Simulation summary

BLYP run on GeSb4STe6 [#164] finished: calculated largest Eg near the Fermi energy = 0.209 eV, calculated gap between the highest occupied and lowest unoccupied levels = 0.209 eV